DFT results

interstitial H near the interface of nitrided SiO2 on 4H-SiC(11-20), 5.3 Å into the 4H-SiC from interface 2, bonded to 1 C + 1 Si at charge +1, bonded to 4 Si at charge -1 / TASK (remark: one site in one model; a metastable level in HSE06; its depth differs with its charge; the same calculation in HSE06 missed its lab check) / E(0/-1) − EV in terms of the 4H-SiC valence band edge 0.74 eV